Simulation summary

We ran HSE on GdMnO3 [Pnma, orthorhombic] and found that its formation energy per atom is -2.79 eV atom⁻¹.